## Rh6CoNiAl8 (space group I4/mmm), +3% biaxial strain in the (001) plane
PBEsol results
density of electronic states g(E) within roughly 0.4 eV on either side of the Fermi level: 0.396 states/eV per atom
E(ε) − E(0): 24.37 meV per atom
average in-plane stress (tensile positive): 9.974 GPa

## W2Ru2Cu3Ni (space group Cmmm)
r2SCAN+rVV10 results
density of electronic states g(E) within roughly 0.4 eV on either side of the Fermi level: 0.703 states/eV per atom

## ZrMo3Se2Te6 (space group P3m1)
r2SCAN+rVV10 results
density of electronic states g(E) within roughly 0.4 eV on either side of the Fermi level: 0.234 states/eV per atom

## NbSe (niobium monoselenide) (space group Cmcm), fixed VSe cell
SCAN results
density of electronic states g(E) within roughly 0.4 eV on either side of the Fermi level: 1.005 states/eV per atom

## Ti6Co5Fe (space group Immm)
r2SCAN results
density of electronic states g(E) within roughly 0.4 eV on either side of the Fermi level: 0.563 states/eV per atom
electron spin polarization in an energy window around EF: 60.36 %
largest single-site spin moment (m_max): 1.464 μB

## Ta4Te5S3 (space group Cm)
HSE06 results
density of electronic states g(E) within roughly 0.4 eV on either side of the Fermi level: 0.463 states/eV per atom

## Ag2CuAu9 (space group C2/m)
PBEsol+SOC results
density of electronic states g(E) within roughly 0.4 eV on either side of the Fermi level: 0.283 states/eV per atom

## Sn2MnTe4 (space group C2/m), uud spin arrangement
r2SCAN results
density of electronic states g(E) within roughly 0.4 eV on either side of the Fermi level: 0.414 states/eV per atom
electron spin polarization in an energy window around EF: 0.92 %
largest single-site spin moment (m_max): 4.179 μB
ΔE vs. the calculation with initially parallel spins: -3.215 meV per Mn atom

## Pd3Te8 (space group R-3), under uniaxial strain of +2.4% in the [0001] direction
HSE06 results
density of electronic states g(E) within roughly 0.4 eV on either side of the Fermi level: 0.428 states/eV per atom

## Fe12Mn3Ni (space group Pm-3m)
PBEsol results
density of electronic states g(E) within roughly 0.4 eV on either side of the Fermi level: 1.229 states/eV per atom
electron spin polarization in an energy window around EF: 23.19 %
Voigt–Reuss–Hill shear modulus: 96.09 GPa
E_VRH: 252.0 GPa
elastic tensor component C11: 285.5 GPa
elastic tensor component C12: 190.5 GPa

## MgNi2O4 (space group Fd-3m)
LDA results
density of electronic states g(E) within roughly 0.4 eV on either side of the Fermi level: 0.602 states/eV per atom
electron spin polarization in an energy window around EF: 72.46 %
largest single-site spin moment (m_max): 0.713 μB

## Nb2WReS8 (space group Pmm2)
r2SCAN results
density of electronic states g(E) within roughly 0.4 eV on either side of the Fermi level: 0.450 states/eV per atom

## Zr3CoSi3 (space group C2/m)
PBEsol results
density of electronic states g(E) within roughly 0.4 eV on either side of the Fermi level: 0.547 states/eV per atom

## Sn5Pb4Si3 (space group P3m1)
HSE06 results
density of electronic states g(E) within roughly 0.4 eV on either side of the Fermi level: 0.131 states/eV per atom

## FeIr2Al4 (space group P42/mmc)
SCAN results
density of electronic states g(E) within roughly 0.4 eV on either side of the Fermi level: 0.265 states/eV per atom

## TiVMn4 (space group P-3m1)
HSE06 results
density of electronic states g(E) within roughly 0.4 eV on either side of the Fermi level: 0.863 states/eV per atom